Calculated properties

formula, symmetry, case, functional, remark, result
carbon, #227, "In_C defect, overall spin moment 2 μB when the defect charge is +1, 1 μB when it is 0", HSE06, -, (+/0) level relative to the valence band maximum 0.71 eV; (+/0) level's depth below the conduction band minimum 4.58 eV
monoclinic ZrO2, P21/c, "F on O's site next to La on Zr's site, charge +1, spin 1/2, on the O site with 3 Zr at a mean 2.09 Å, about C1 symmetry, nucleus: Zr with 7 O at 2.02 to 2.37 Å, 2.12 Å from the atom with the most spin", HSE06, "a lower, rearranged state exists; the isotropic part is numerically unsure by about 3 MHz; the isotropic part lacks core polarization", isotropic ⁹¹Zr HFCC 16.4 MHz
reaction of WCl₂I₃ with HI to form WClI₄ and HCl in the gas phase, -, -, CCSD(T)//ωB97X-D3(BJ), the same calculation in ωB97M-V missed its lab check on transition metals' reaction enthalpies; strong spin-orbit coupling is left out, ΔH_rxn at 298 K -5.6 kJ mol⁻¹
bare Pt(111) substrate, -, "ordered monolayer of the phosphonic acid C8H19O3P (R-PO(OH)2 → RPO3* + H2, R = octyl), molecular coverage 5 nm⁻², 1 per periodic cell", r2SCAN+rVV10 on rev-vdW-DF2 geometries, not checked against measurements, "average reaction energy per adsorbate (uncoated surface and gas as reference, negative = favourable) -0.63 eV; work function Φ of the uncoated substrate 5.84 eV"
monoclinic gallia, -, "Be_Ga–Ge_Ga, charge-state-specific ground-state geometry", r²SCAN, not checked against measurements, "(+/0) level relative to the valence band maximum 0.06 eV; pressure coefficient of ε(+1/0) − EV -2 meV/GPa; shift per unit pressure of the (+1/0) trap depth measured from the conduction band edge, EC − ET 47 meV/GPa"
zinc-blende ZnSe, F-43m, "Li on Zn's site next to N on Se's site, charge -1, C3v symmetry, atom: the defect's Li, with 1 N and 3 Se as neighbours", r²SCAN, the cell may be too small, single-atom spring constant k_max along the stiffest direction with all other atoms clamped 2.64 eV/Å²; second-largest eigenvalue of the single-atom Hessian (all other atoms frozen) 2.59 eV/Å²; lowest eigenvalue of the single-atom Hessian (all other atoms frozen) 0.99 eV/Å²
rhodium aluminide, #221, "Pd diffusion via vacancies, Al-substitutional, in a pair with V_Al, rich limits at Δμi = 0 or zero vacancy formation energy, whichever is reached first, without other compounds", PBEsol on r2SCAN geometries, the same calculation in r2SCAN missed its lab check; may not be converged with the cell's size; an upper bound; diffusion in real samples may be far faster, activation energy for diffusion including vacancy formation in the rhodium-rich limit 3.20 eV; activation energy for diffusion including vacancy formation in the aluminum-rich limit 5.14 eV
AlIr, #221, "randomly placed Ti atoms on Al sites, 2.8 defects per 100 lattice sites, i.e. 6% of the Al sublattice", GGA-PBEsol, -, "RMS atomic displacement from lattice sites 0.01 Å; maximum principal strain relative to the perfect crystal at equal volume, in any cell, ±2 percentage points 0.1 %"